DFT results

compound; space group; method; total magnetic moment per atom [μ_B/atom]
CoAl2Se4; P-42m, #111; r2SCAN+rVV10; 0.00
TiSnSi2Se6; R3; r2SCANh; 0.00